formula	symmetry	case	method	result
NiBi	Fm-3m	keeping the CuBi lattice	GGA-PBEsol	mean distance to the nearest neighbour 2.761 Å; mean distance from the Ni site to its 6 nearest neighbours 2.761 Å
MgCo3Ni3Sn6	Cmm2	+1.6% biaxial strain in the (001) plane, other dimensions held	GGA-PBEsol	mean distance to the nearest neighbour 2.650 Å; shortest distance from Ni to its first shell of neighbours 2.609 Å; longest distance from Ni to its first shell of neighbours 2.772 Å
NiV2S4	C2/m	shear strain of +1.12% between the [100] and [010] directions	GGA-PBE	mean distance to the nearest neighbour 2.326 Å; shortest distance from V to its first shell of neighbours 2.300 Å; longest distance from V to its first shell of neighbours 2.861 Å
YAlO3	R-3c	on the lattice of InAlO3	GGA-PBE	mean distance to the nearest neighbour 1.965 Å; mean distance from the Y site to its 3 nearest neighbours 2.229 Å